Calculated properties

rhombohedral CaNi2TeO6 (R3, rhombohedral), at a temperature of 600 K | r2SCAN+U | ω at 50% κ_ph accumulation 66 1/cm | ω at 90% κ_ph accumulation 152 1/cm
Mg14CoMnO16 (P4/mmm) | r2SCAN+U (remark: without LO-TO splitting) | highest optical phonon frequency at Γ 630 1/cm
rhombohedral Sr7Zr(BO3)6 (R-3, rhombohedral) | r²SCAN | high-frequency edge of the phonon DOS 1393 1/cm | highest long-wavelength LO phonon frequency ω_LO 1393 1/cm | mean phonon frequency 461 1/cm | first-moment Debye temperature 884 K | widest gap in the phonon density of states 183 1/cm | phonon zero-point energy E_ZP 85.7 meV atom⁻¹
orthorhombic Sn(AsO4)F (Pnma, orthorhombic) | r²SCAN | cell volume per atom 13.9 Å³/atom